{"formula": "SmFeSn", "sg": "P4/nmm", "xc": "PBEsol+U", "magnetic moment [μB per atom]": 2.82}
{"formula": "CeRuSbO", "sg": "P4/nmm", "case": "fixed CeRuAsO cell", "xc": "r2SCAN+SOC", "magnetic moment [μB per atom]": 0.18}
{"formula": "Nb2CrMn3Ni6", "sg": "C2/m", "case": "fixed Nb2CrMn3Ru6 cell", "xc": "DFT (r2SCAN)", "magnetic moment [μB per atom]": 1.55}
{"formula": "RbMgCrCl6", "sg": "P312", "xc": "SCAN", "magnetic moment [μB per atom]": 0.33}